Computed values

GLLB-SC run on AlN (Fm-3m), +2.4% biaxial strain in the (001) plane finished: calculated energy band gap = 7.08 eV [lab value: unstrained AlN (hexagonal): band gap 6.2 eV (300 K, direct)]
vdW-DF3-opt1 run on Li2TlGaTe4 (I-4), +2% axial strain along [001] at fixed cross-section finished: calculated energy band gap = 0.98 eV
HSE run on Cd2AsAt (I-42d) finished: calculated energy band gap = 0.99 eV
GW (G₀W₀@r2SCAN) run on BeZn3TeS3 (R3m) finished: calculated energy band gap = 2.79 eV
HSE run on CaY2TiO6 (R3), on the lattice of CaIn2TiO6 finished: calculated energy band gap = 5.46 eV
HISS run on NbAuPd (Cmme) finished: calculated energy band gap = 0.00 eV
HSE run on Ru2AlCu (R-3m), on the lattice of Ru2NiCu finished: calculated energy band gap = 0.00 eV
HISS run on SrPtGa2Si (I4mm) finished: calculated energy band gap = 0.00 eV